Simulation summary

Compound; Case; Method; Remark; ε(0/-1) − E_VBM, Ge [eV]
•Ge≡O3 defect near the GeO₂/Ge(001) interface; 3.6 Å into the amorphous GeO2 from interface 2; TASK; "one site in one model; the same calculation in HSE06 missed its lab check"; 0.47